Calculated properties

| Formula | Space group | System | Method | Remark | Result |
|---|---|---|---|---|---|
| ZnSe | F-43m | in tension along [110], other stresses relaxed | r2SCAN | - | strain energy (at 30% tensile strain) 268.7 meV/atom; strain energy (at 32.5% tensile strain) 295.6 meV/atom; strain energy (at 35% tensile strain) 321.3 meV/atom |
| hexagonal SiC | P6_3mc, no. 186 | 6H polytype, in tension along [0001], other stresses relaxed | r2SCAN | - | strain energy (at 15% tensile strain) 300.6 meV/atom; strain energy (at 15.7% tensile strain) 321.0 meV/atom; strain energy (at 16.2% tensile strain) 339.0 meV/atom; strain energy (at 16.9% tensile strain) 358.1 meV/atom; strain energy (at 17.5% tensile strain) 376.5 meV/atom |
| cubic MgAl2O4 | Fd-3m, no. 227 | spinel structure, in shear on (111) along [1-10], other stresses relaxed | r2SCAN | past the first instability in r2SCAN | strain energy (at 28% shear strain) 140.1 meV/atom; strain energy (at 31.5% shear strain) 170.6 meV/atom; strain energy (at 35% shear strain) 204.3 meV/atom; strain energy (at 38.5% shear strain) 240.0 meV/atom; strain energy (at 42% shear strain) 276.2 meV/atom; strain energy (at 43.8% shear strain) 294.0 meV/atom |
| orthorhombic Si2N2O | Cmc2_1, no. 36 | sinoite structure, axes c < b < a, in tension along [010], other stresses relaxed | r2SCAN | - | strain energy (at 1% tensile strain) 0.8 meV/atom; strain energy (at 2.5% tensile strain) 5.3 meV/atom; strain energy (at 5% tensile strain) 21.5 meV/atom; strain energy (at 7.5% tensile strain) 48.6 meV/atom; strain energy (at 10% tensile strain) 86.2 meV/atom; strain energy (at 12.5% tensile strain) 133.4 meV/atom |
| tetragonal SiO2 | P4_2/mnm, no. 136 | rutile-type structure, in tension along [110], other stresses relaxed | r2SCAN | past the first instability in r2SCAN | strain energy (at 20% tensile strain) 269.5 meV/atom |
| W | Im-3m | ordered alloy with Rh on 1 of 16 W sites, neutral W15Rh cell of symmetry Pm-3m, in tension along [100], other stresses relaxed | r2SCAN | - | strain energy (at 1% tensile strain) 1.9 meV/atom; strain energy (at 2.5% tensile strain) 11.2 meV/atom; strain energy (at 5% tensile strain) 41.5 meV/atom; strain energy (at 7.5% tensile strain) 85.8 meV/atom; strain energy (at 10% tensile strain) 139.1 meV/atom; strain energy (at 12.5% tensile strain) 196.4 meV/atom |
| cubic BaF2 | Fm-3m, no. 225 | fluorite-type structure, in shear on (001) along [100], other stresses relaxed | r2SCAN | - | strain energy (at 1.4% shear strain) 0.3 meV/atom; strain energy (at 3.5% shear strain) 2.0 meV/atom; strain energy (at 7% shear strain) 7.9 meV/atom; strain energy (at 10.5% shear strain) 17.9 meV/atom; strain energy (at 14% shear strain) 31.9 meV/atom; strain energy (at 17.5% shear strain) 50.0 meV/atom |
| hexagonal HfB2 | P6/mmm, no. 191 | AlB2-type structure, in tension along [10-10], other stresses relaxed | r2SCAN | - | strain energy (at 1% tensile strain) 1.8 meV/atom; strain energy (at 2.5% tensile strain) 10.7 meV/atom; strain energy (at 5% tensile strain) 40.1 meV/atom; strain energy (at 7.5% tensile strain) 82.7 meV/atom; strain energy (at 10% tensile strain) 132.9 meV/atom; strain energy (at 11.3% tensile strain) 160.4 meV/atom |
| trigonal Si3N4 | P31c, no. 159 | α-Si3N4-type structure, in shear on (0001) along [11-20], other stresses relaxed | r2SCAN | the indices depend on the axes' setting, which may be turned 180° about c from the usual one | strain energy (at 1.4% shear strain) 0.9 meV/atom; strain energy (at 3.5% shear strain) 5.5 meV/atom; strain energy (at 7% shear strain) 21.9 meV/atom; strain energy (at 10.5% shear strain) 49.3 meV/atom; strain energy (at 14% shear strain) 88.0 meV/atom; strain energy (at 17.5% shear strain) 137.9 meV/atom |
| hexagonal InN | P6_3mc, no. 186 | wurtzite structure, in tension along [0001], other stresses relaxed | r2SCAN | - | strain energy (at 15% tensile strain) 193.6 meV/atom; strain energy (at 16.3% tensile strain) 224.6 meV/atom; strain energy (at 16.9% tensile strain) 238.3 meV/atom; strain energy (at 17.5% tensile strain) 251.4 meV/atom; strain energy (at 18.1% tensile strain) 265.5 meV/atom; strain energy (at 18.8% tensile strain) 279.6 meV/atom |
| hexagonal Pd2Si | P-62m, no. 189 | Fe2P-type structure, in tension along [10-10], other stresses relaxed | r2SCAN | past the first instability in r2SCAN | strain energy (at 50% tensile strain) 399.3 meV/atom; strain energy (at 52.5% tensile strain) 425.4 meV/atom; strain energy (at 55% tensile strain) 450.7 meV/atom |
| cubic CoFe | Pm-3m, no. 221 | in tension along [110], other stresses relaxed | PBEsol | past the first instability in PBEsol | strain energy (at 15% tensile strain) 179.0 meV/atom; strain energy (at 17.5% tensile strain) 233.2 meV/atom; strain energy (at 20% tensile strain) 290.7 meV/atom; strain energy (at 22.5% tensile strain) 350.4 meV/atom; strain energy (at 25% tensile strain) 411.4 meV/atom; strain energy (at 27.5% tensile strain) 472.6 meV/atom |
| W5Si3 | I4/mcm | W5Si3-type structure, in tension along [100], other stresses relaxed | r2SCAN | - | strain energy (at 1% tensile strain) 1.7 meV/atom; strain energy (at 2.5% tensile strain) 10.2 meV/atom; strain energy (at 5% tensile strain) 37.2 meV/atom; strain energy (at 7.5% tensile strain) 75.6 meV/atom; strain energy (at 10% tensile strain) 120.9 meV/atom; strain energy (at 12.5% tensile strain) 169.0 meV/atom |
| Ru | P6_3/mmc, no. 194 | ordered Pb-for-Ru substitution (1 per 16 Ru sites), neutral Ru15Pb cell of symmetry P-6m2, in tension along [0001], other stresses relaxed | r2SCAN | run without spin, though a magnetic state lies lower at the highest stress | strain energy (at 12.5% tensile strain) 208.6 meV/atom; strain energy (at 15% tensile strain) 266.8 meV/atom; strain energy (at 17.5% tensile strain) 323.1 meV/atom |
| monoclinic Ga2O3 | C2/m, no. 12 | β-gallia-type structure, axes b < c < a, β = 104°, in uniaxial strain normal to (010), lateral lattice held | r2SCAN | - | strain energy (at 1.2% tensile strain) 1.5 meV/atom; strain energy (at 3% tensile strain) 9.6 meV/atom; strain energy (at 6% tensile strain) 36.8 meV/atom |
| hexagonal Ti2AlN | P6_3/mmc, no. 194 | MAX-phase structure, in shear on (0001) along [2-1-10], other stresses relaxed | r2SCAN | - | strain energy (at 15.4% shear strain) 112.9 meV/atom; strain energy (at 17.5% shear strain) 137.7 meV/atom; strain energy (at 21% shear strain) 171.4 meV/atom |
| Ge | Fd-3m, no. 227 | ordered Se-for-Ge substitution (1 per 16 Ge sites), neutral Ge15Se cell of symmetry F-43m, in tension along [111], other stresses relaxed | r2SCAN | - | strain energy (at 15% tensile strain) 120.6 meV/atom; strain energy (at 16.2% tensile strain) 138.2 meV/atom; strain energy (at 17.5% tensile strain) 156.1 meV/atom; strain energy (at 20% tensile strain) 191.8 meV/atom; strain energy (at 22.5% tensile strain) 225.0 meV/atom |
| cubic CdTe | F-43m, no. 216 | in biaxial tension in (100), equal strains in the plane, free along its normal | r2SCAN | - | strain energy (at 12% biaxial strain) 95.2 meV/atom; strain energy (at 14% biaxial strain) 124.8 meV/atom; strain energy (at 16% biaxial strain) 158.3 meV/atom; strain energy (at 18% biaxial strain) 196.7 meV/atom |
| hexagonal WS2 | P6_3/mmc, no. 194 | 2H polytype, in tension along [0001], other stresses relaxed | r2SCAN+rVV10 | - | strain energy (at 12.5% tensile strain) 19.6 meV/atom |
| cubic SrF2 | Fm-3m, no. 225 | fluorite-type structure, in tension along [100], other stresses relaxed | r2SCAN | - | strain energy (at 1% tensile strain) 0.5 meV/atom; strain energy (at 2.5% tensile strain) 3.1 meV/atom; strain energy (at 5% tensile strain) 12.4 meV/atom; strain energy (at 7.5% tensile strain) 27.7 meV/atom; strain energy (at 10% tensile strain) 48.9 meV/atom; strain energy (at 12.5% tensile strain) 75.9 meV/atom |
| hexagonal TaN | P-62m, no. 189 | ε-phase structure, in tension along [2-1-10], other stresses relaxed | r2SCAN | - | strain energy (at 15% tensile strain) 299.4 meV/atom; strain energy (at 17.5% tensile strain) 390.3 meV/atom; strain energy (at 19% tensile strain) 447.2 meV/atom; strain energy (at 19.6% tensile strain) 469.5 meV/atom; strain energy (at 20% tensile strain) 485.6 meV/atom; strain energy (at 20.6% tensile strain) 509.0 meV/atom |
| CoAl | Pm-3m | in tension along [211], other stresses relaxed | r2SCAN | run without spin, though a magnetic state lies lower at the highest stress | strain energy (at 1% tensile strain) 1.1 meV/atom; strain energy (at 2.5% tensile strain) 6.9 meV/atom; strain energy (at 5% tensile strain) 26.0 meV/atom; strain energy (at 7.5% tensile strain) 54.1 meV/atom; strain energy (at 10% tensile strain) 89.1 meV/atom; strain energy (at 12.5% tensile strain) 129.0 meV/atom |
| cubic LiF | Fm-3m, no. 225 | in shear on (001) along [110], other stresses relaxed | r2SCAN | - | strain energy (at 21% shear strain) 65.4 meV/atom; strain energy (at 23.3% shear strain) 77.7 meV/atom; strain energy (at 24.5% shear strain) 84.1 meV/atom; strain energy (at 26.2% shear strain) 93.3 meV/atom; strain energy (at 28% shear strain) 102.1 meV/atom |
| trigonal SnS2 | P-3m1, no. 164 | 1T polytype, in tension along [0001], other stresses relaxed | r2SCAN+rVV10 | - | strain energy (at 1% tensile strain) 0.2 meV/atom; strain energy (at 2.5% tensile strain) 1.0 meV/atom; strain energy (at 5% tensile strain) 3.8 meV/atom; strain energy (at 7.5% tensile strain) 7.5 meV/atom; strain energy (at 8.8% tensile strain) 9.6 meV/atom; strain energy (at 9.4% tensile strain) 10.7 meV/atom |
| IrO2 | P42/mnm | rutile-type structure, in shear on (110) along [001], other stresses relaxed | r2SCAN | past the first instability in r2SCAN | strain energy (at 31.5% shear strain) 363.3 meV/atom; strain energy (at 33.9% shear strain) 415.8 meV/atom; strain energy (at 35% shear strain) 441.6 meV/atom; strain energy (at 36.8% shear strain) 480.1 meV/atom; strain energy (at 38.5% shear strain) 486.7 meV/atom |
| orthorhombic IrSi | Pnma, no. 62 | MnP-type structure, axes b < a < c, in tension along [010], other stresses relaxed | r2SCAN | past the first instability in r2SCAN | strain energy (at 30% tensile strain) 290.0 meV/atom |
| GeTe | R3m | polar rhombohedral structure, in shear on (0001) along [-12-10], other stresses relaxed | r2SCAN | past the peak, where the crystal may have given way | strain energy (at 6.1% shear strain) 5.1 meV/atom |
| CeO2 | Fm-3m | fluorite-type structure, in shear on (001) along [100], other stresses relaxed | r2SCAN | - | strain energy (at 21% shear strain) 99.9 meV/atom; strain energy (at 24.5% shear strain) 134.8 meV/atom |
| cubic Nb | Im-3m, no. 229 | in shear on (110) along [001], other stresses relaxed | r2SCAN | the structure may change to another form before the highest stress; past the first instability in r2SCAN | strain energy (at 35% shear strain) 253.0 meV/atom; strain energy (at 38.5% shear strain) 324.2 meV/atom; strain energy (at 40.2% shear strain) 359.9 meV/atom; strain energy (at 42% shear strain) 394.6 meV/atom |
| cubic InAs | F-43m, no. 216 | in shear on (111) along [11-2], other stresses relaxed | r2SCAN | - | strain energy (at 1.4% shear strain) 0.4 meV/atom; strain energy (at 3.5% shear strain) 2.4 meV/atom; strain energy (at 7% shear strain) 9.1 meV/atom; strain energy (at 10.5% shear strain) 19.8 meV/atom; strain energy (at 14% shear strain) 33.8 meV/atom; strain energy (at 17.5% shear strain) 50.6 meV/atom |
| tetragonal TiO2 | I4_1/amd, no. 141 | anatase structure, in tension along [100], other stresses relaxed | r2SCAN | past the first instability in r2SCAN | strain energy (at 20% tensile strain) 230.5 meV/atom; strain energy (at 22.5% tensile strain) 273.0 meV/atom; strain energy (at 25% tensile strain) 315.4 meV/atom; strain energy (at 27.5% tensile strain) 357.2 meV/atom |